{"compound": "beryllium telluride", "space_group": "P6₃mc", "method": "a fit to the RPA's screening (on r2SCAN's bands)", "inverse screening length μ [Å⁻¹]": 1.21}
{"compound": "Na₃Sc₇S₁₂", "space_group": "C2/m", "method": "a fit to the RPA's screening (on r2SCAN's bands)", "inverse screening length μ [Å⁻¹]": 1.27}
{"compound": "defect chalcopyrite mercury thiogallate", "space_group": "I-4", "method": "a fit to the RPA's screening (on r2SCAN's bands)", "inverse screening length μ [Å⁻¹]": 1.24}
{"compound": "NaH2S(SeH)", "space_group": "Cc", "method": "a fit to the RPA's screening (on r2SCAN's bands)", "inverse screening length μ [Å⁻¹]": 1.12}